Calculated properties

Crystal  Symmetry  Functional  Magnetization M [μ_B/atom]
rhombohedral GdAu₃Al₇  R3̄c, no. 167  r2SCAN  0.00